Calculated properties

crystal  symmetry  case  method  remark  result  experiment
high-temperature clinoenstatite (MgSiO3)  C2/c  (001) surface, 9.9 Å film  HSE06@PBE  -  electron affinity 2.8 eV  -
hexagonal Mn3Sn  P63/mmc  -  r2SCAN meta-GGA  -  lattice constant a 5.774 Å; lattice constant c 4.602 Å  a = 5.665, c = 4.533 Å (Ni3Sn (D0_19) type, Mn-saturated at 490-640 C, X-ray diffraction)
Li4AlTaO6  Amm2  (010) surface, 15.5 Å film  DFT (PBEsol)  -  surface energy 0.5 J/m²  -
LiF  Fm-3m  Cd substituting for Li, 1 in 16  r2SCAN meta-GGA  -  net spin moment of the cell 1 μB; largest spin moment on one atom 0.258 μB  -
delafossite CuGaO2  R-3m  neutral Ga vacancy, 28-atom cell, from the pure elements  PET-OMat-S (machine-learned potential)  -  formation energy 5.8 eV  -
KCl (potassium chloride)  -  film with its surfaces parallel to the (110) planes, about 9 Å thick, with Cs for the outermost K  r2SCAN meta-GGA  -  ionization potential 5.1 eV  -
Ti2SiGe3  C2  (1 0 0) slab, 6.5 Å film  r2SCAN meta-GGA  doubtful: it includes the strain energy of another functional's geometry  surface energy 1.6 J/m²  -
Li2Si (lithium silicide)  R-3m  In(Si) center, 1 in 8  r2SCAN meta-GGA  -  lattice constant a 4.381 Å; lattice constant c 18.76 Å; mean distance from the doped site to its nearest neighbour 2.500 Å; change in volume per atom 3.694 %  -
Ni2GeSi  Pmn21  (0 1 0) slab, 15.7 Å film  DFT (PBEsol)  -  mean distance to the nearest neighbour 2.300 Å; distance between the film's outermost nuclei 14.86 Å; shortest distance between two atoms 2.243 Å  -
KNaGeF6  F-43m  O(F) center, 16.7% O  DFT (PBE)  -  lattice constant a 8.345 Å; mean distance from the doped site to its nearest neighbour 1.863 Å; change in volume per atom 2.042 %  -
In6Te2Se3S  Cm  two-dimensional crystal, 1 layer  PBE+D3  doubtful  electron affinity 4.0 eV  -
Ga3AsP2O12  C2  -  MACE-MPA-0 (machine-learned potential)  -  shear modulus (Hill average) 26.23 GPa; Young's modulus (Hill average) 60.94 GPa; highest zone-centre vibration of the computed cell 1120 cm⁻¹; energy of mixing from GaPO4 and GaAsO4 in the P3121 structure 1.164 meV/atom; Poisson's ratio (Hill average) 0.162; longitudinal speed of sound in a polycrystal 4.311 km/s  -
Zr2TaC2N  I4/mmm  Sn(Zr) center, 1 in 10  TPSS  doubtful: it includes the strain energy of another functional's geometry  substitution energy 5.6 eV  -
zinc-blende SnC  -  (1 1 0) slab, 8.9 Å film, hydrogen-capped  PBE+D3  -  electron affinity 2.7 eV  -
HfSnO4 (hafnium tin oxide)  Cmmm  -  DFT (PBEsol)  -  volume 12 Å³ per atom  -
L10 MnGa  P4/mmm  (1 1 0) slab, 3.8 Å film  DFT (PBE)  -  surface energy 1.4 J/m²  -
HfMoN2 (hafnium molybdenum nitride)  P-6m2  -  PET-OMat-S (machine-learned potential)  -  bulk modulus 286 GPa  -
SnGe7 (tin germanide)  I-42m  Mn(Sn) center, 1 in 4  DFT-LDA  doubtful: the moment doesn't fit the electron count, so bands are partly filled on this k-mesh  net spin moment of the cell 3.144 μB; largest spin moment on one atom 3.644 μB  -
Ge3Si  P63mc  (10-10) slab, 10.4 Å film, hydrogen-capped  PW91  -  electron affinity 3.7 eV  -
WMo  Cmmm  (010) surface, 11.3 Å film  DFT (PBE)  -  calculated band gap 0.0 eV  -
rutile SnO2  P42/mnm  (0 0 1) slab, 8.0 Å film  r2SCAN meta-GGA  -  electron affinity 5.7 eV  SnO2 (P42/mnm): electron affinity = 4.8 eV
TiPdSi2 (titanium palladium silicide)  Pmn21  (1 0 0) slab, 7.8 Å film  DFT (PBE)  -  surface energy 1.1 J/m²  -
Ba3SrZr2O8 (barium strontium zirconium oxide)  Amm2  -  r2SCAN meta-GGA  -  volume 17 Å³ per atom  -
BaZnF4 (barium zinc fluoride)  Cmc21  (1 1 0) slab, 8.0 Å film  DFT (PBEsol)  -  surface energy 0.5 J/m²  -
tetragonal ZrO2  -  (1 0 0) slab, 7.2 Å film  PW91  -  electron affinity 2.4 eV  ZrO2 (phase not stated): electron affinity = 2.5 eV
alpha-Zr  P63/mmc  (0001) slab, 10.3 Å film  DFT (PBE)  -  mean distance to the nearest neighbour 3.051 Å; distance between the film's outermost nuclei 7.525 Å; shortest distance between two atoms 3.051 Å  -
antiferroelectric orthorhombic PbHfO3  -  -  r2SCAN+rVV10  doubtful: it includes the strain energy of another functional's geometry  formation energy -2.8 eV per atom  -
Ga2Te2ClI  P2/m  -  PBE+D3(BJ)  -  volume 31 Å³ per atom  -
TaNb3O10  Pm  -  r2SCAN meta-GGA  -  formation energy -2.8 eV per atom  -
In3Al3N4P2  P3m1  neutral V(In) center (site 2 of 3), 36-atom cell, from the pure elements  PBE+D3  -  formation energy -0.6 eV  -
W2S3Se  Cm  two-dimensional crystal, 1 layer  PBE+D3(BJ)  -  cleavage energy 0.6 J/m²  -
TaSnSe4 (tantalum tin selenide)  P2/m  two-dimensional crystal, 1 layer  DFT (PBE)  -  density of states within about 0.2 eV of the Fermi level 0.419 states/eV per atom  -